First-principles data

Formula & Space group & System & Method & Result \\
\hline
hexagonal close-packed Ir & - & - & GGA-PBEsol & lowest zone-centre optic mode frequency (negative when imaginary) 125.7 cm⁻¹ \\
WB$_4$ & Immm & - & MACE-MPA-0 (machine-learned potential) & lowest zone-centre optic mode frequency (negative when imaginary) 233.1 cm⁻¹ \\
alpha-AlLiO$_2$ & R$\bar{3}$m & - & rigid-ion Morse (force field) & lowest zone-centre optic mode frequency (negative when imaginary) 298.1 cm⁻¹ \\
Ni2NCl & P-4m2 & - & MACE-MPA-0 (machine-learned potential) & lowest zone-centre optic mode frequency (negative when imaginary) 36.96 cm⁻¹ \\
CdZnAsBr & R3m & on the lattice of CdZnAsI & PBE+D3(BJ) & lowest zone-centre optic mode frequency (negative when imaginary) -32.38 cm⁻¹ \\
cubic perovskite CsCdF₃ & Pm-3m & - & r²SCAN & lowest zone-centre optic mode frequency (negative when imaginary) 84.84 cm⁻¹; mean clamped-ion dielectric constant 2.512; n$_∞$ (orientational average) 1.585; double refraction (n$_e$ − n$_o$) 0.000 \\
GeInSbSe4 & I-4m2 & - & PET-OMat-S (machine-learned potential) & lowest zone-centre optic mode frequency (negative when imaginary) -151.6 cm⁻¹ \\
AgLiCl$_2$ & R$\bar{3}$m & - & LDA & lowest zone-centre optic mode frequency (negative when imaginary) 99.23 cm⁻¹ \\
InAlN2 & P3m1 & at 5 GPa & GGA-PBEsol & lowest zone-centre optic mode frequency (negative when imaginary) 138.1 cm⁻¹ \\
cubic ZrMgF$_6$ & - & at 10 GPa & GGA-PBE & lowest zone-centre optic mode frequency (negative when imaginary) -115.9 cm⁻¹; mean clamped-ion dielectric constant 2.042 \\
wurtzite AlAs & P6$_3$mc & - & PET-OMAD-S (machine-learned potential) & lowest zone-centre optic mode frequency (negative when imaginary) 63.43 cm⁻¹ \\
2H-SnS$_2$ & P$\bar{3}$m1 & -0.5% biaxial strain in the (0001) plane & PBE+D3(BJ) & lowest zone-centre optic mode frequency (negative when imaginary) 203.0 cm⁻¹ \\
Mg2SiO4 & Fd-3m & - & WC & lowest zone-centre optic mode frequency (negative when imaginary) 198.3 cm⁻¹ \\
FeB2 & Pnma & -1% biaxial strain in the (010) plane & GGA-PBEsol & lowest zone-centre optic mode frequency (negative when imaginary) 255.1 cm⁻¹ \\
In2Ga3Al3N8 & Pm & - & PET-OMAD-S (machine-learned potential) & lowest zone-centre optic mode frequency (negative when imaginary) 85.26 cm⁻¹ \\
InSbSeTe$_2$ & - & freestanding sheet & GGA-PBE & lowest zone-centre optic mode frequency (negative when imaginary) 21.18 cm⁻¹ \\